First-principles data

[r²SCAN+rVV10] a free-standing (110) film of 8 cation layers cut from cubic (Fm-3m) ZrO2, with 2 H2O taken up on each face per 36 Å² cell (remark: not checked against measurements; the film left that phase as it relaxed, and what it became depends on the search): layer-resolved ECoN averaged over both slab faces, cation layer 1 from the surface = 6.4, layer-resolved ECoN averaged over both slab faces, cation layer 2 from the surface = 6.55, layer-resolved ECoN averaged over both slab faces, cation layer 3 from the surface = 6.8, layer-resolved ECoN averaged over both slab faces, cation layer 4 from the surface = 6.7